F on O's site in amorphous InGaZnO4 (cooled at 3 K/ps), at an O site originally bonded to Ga at 1.82 Å, Zn at 1.91 Å, In at 2.07 Å, Fermi level at the conduction band minimum, against ½F2 and ½O2
functional: DD-PBE0
remark: a learned potential made the glass; not checked against measurements; one site in one model
formation energy of the defect in the +1 charge state: 0.17 eV

C2H5 adsorbed on the (0001) surface of ruthenium precovered with 2.9 tmm per nm², 1.02 nm² cell, tmm: trimethylenemethane
functional: r2SCAN+rVV10//rev-vdW-DF2
remark: the same calculation in rev-vdW-DF2 missed its lab check on clean surfaces
formation energy (reference species: CH4(g), H2(g)): 1.39 eV
coverage-induced change in adsorption energy from the clean surface (positive if weaker): 0.68 eV

interstitial O atom in the vicinity of the a-Al2O3/a-InGaZnO4 interface, distance to interface 2 = 5.0 Å, in a-Al2O3, CN(O) = 1 at q = +2, CN(Al) = 3 at q = -2, E_F - E_VBM(a-InGaZnO4) = 0, μ referenced to O2 molecules
functional: HISS
remark: one site in one model; not checked against measurements
formation energy, charge state 0: 0.60 eV

Ga vacancy near the interface of SiO2 on polar GaN, 5.9 Å from interface 1 on the GaN side, GaN (0001) (Ga face) meets SiO2, 4 N bonded site, E_F − E_VBM(GaN) = 0, elemental reference α-Ga
functional: r²SCAN
remark: one site in one model; the defect moves or rebonds away from this site; not checked against measurements
formation energy, charge state +2: 7.34 eV